Calculated properties

FORh [Pmn21], light: 405, lifetime: 1, gap: HSE06, bands: semilocal by a photovoltaic cell's simulation (drift-diffusion, with HSE06's gap and AMSET on r2SCAN's bands) => power conversion efficiency under 405 nm laser illumination 44.9 %, PV cell open circuit voltage under laser light (λ = 405 nm) 1.56 V, zero-bias spectral responsivity (SR) at a laser wavelength of 405 nm 327 mA/W, fill factor (FF) under a 405 nm laser 88 %
Al3Bi4In [P-43m] by r2SCAN+rVV10 => volume per atom 33.3 Å3/atom
LiO6V2Y [P42/nmc] by DFT (r2SCAN) => volume per atom 10.0 Å3/atom
SrZr2O5 [Cmme] by DFT (r2SCAN) => calculated minimum vertical gap between the valence and conduction bands 2.27 eV
Li2Mn(CO3)2(O2) [P-1] by r2SCAN+U => calculated E_gap 0.94 eV
CoMoNi2O6 [Cc] by r2SCAN+U => magnetic moment per atom 0.00 μB/atom
Cs8MoAs14O4 [C2] by r2SCAN+rVV10 => ρ_calc 4.15 g/cm3, energy above the convex hull of competing phases 44 meV/atom, atomization energy per atom 3.39 eV per atom
Ba3Ni2O5 [C2] by r2SCAN+U => volume per atom 16.7 Å3/atom
FeCoAl3 [P4/mmm] by DFT (r2SCAN) => ρ_calc 4.70 g/cm3, energy above the convex hull of competing phases 109 meV/atom, atomization energy per atom 4.29 eV per atom, electronic density of states at the Fermi level N(E_F) 0.35 per eV per atom
molybdenum [Pm-3n], non-spin-polarized by DFT (r2SCAN) => ΔE_f 0.11 eV per atom
BiSe5Sr2Y [P4/mmm] by DFT (r2SCAN) => volume per atom 30.4 Å3/atom
Co3NiS4 [R-3m] by r2SCAN+rVV10 => magnetic moment per atom 0.00 μB/atom
BaCo2RuO5 [P1] by r2SCAN+U => ΔE_f -1.68 eV per atom
Cs3Eu2F9 [P-3m1] by r2SCAN+rVV10 => calculated E_gap 0.79 eV
Ir3P2Pt2 [Cmcm] by r2SCAN+rVV10 => volume per atom 14.7 Å3/atom
B2Co13Ir4 [Cmmm], double counting: fixed, bands: pbesol, kelvin: 600 by PBEsol+DMFT at 600 K with a fixed double counting, paramagnetic => DMFT gap in the paramagnetic phase 0.0 eV, DMFT quasiparticle mass enhancement m*/m_b 3.40, Sommerfeld coefficient γ per formula unit from DMFT 556.2 mJ/(mol K²), largest long-lived local moment along one axis in paramagnetic DMFT 1.31 μ_B, highest DMFT-calculated instantaneous local moment along the quantization axis 1.80 μ_B
CMn2Si [P63/mmc] by DFT (r2SCAN) => magnetic moment per atom 0.00 μB/atom
chalcopyrite GeSb2Zn [I-42d] by hybrid DFT (HSE06) => calculated minimum vertical gap between the valence and conduction bands 0.51 eV
AuCsKPb3RbSn [Pc], temperature: 300 by Boltzmann equation in the hybrid HSE06 => average κ_L at 300 K (HSE06, BTE) 0.28 W m-1 K-1, lattice contribution to the thermal conductivity at 300 K, minimized over direction (Boltzmann equation, HSE06 hybrid functional) 0.18 W m-1 K-1, max-to-min anisotropy ratio of the phonon thermal conductivity at 300 K from HSE06 BTE calculations 2.62, mean ratio of phonon linewidth to phonon frequency at 300 K from the Boltzmann equation with HSE06 force constants 7.10 %, coherence fraction κ_C/κ_L at 300 K (HSE06, BTE) 24.00 %
BaN18Ti18 [P4/mmm] by DFT (r2SCAN) => ΔE_f -1.82 eV per atom
CoCr2Ga [Immm] by DFT (r2SCAN) => ρ_calc 7.67 g/cm3, energy above the convex hull of competing phases 33 meV/atom, atomization energy per atom 3.70 eV per atom, electronic density of states at the Fermi level N(E_F) 0.52 per eV per atom
AlN5Si3 [P21/c] by DFT (r2SCAN) => ΔE_f -1.31 eV per atom
MnN3ScTi2 [P4/nmm] by a learned potential, on a structure that the potential relaxed and DFT didn't => volume of the MLFF-optimized structure without DFT optimization 10.40 Å3/atom, formation energy from a machine-learning potential on its own relaxed structure without DFT relaxation -1.542 eV per atom, MLIP energy above competing phases (MLIP-relaxed structure, no DFT relaxation) 91 meV/atom
CuMoNiO5 [C2/c] by DFT (r2SCAN) => bulk modulus K 86 GPa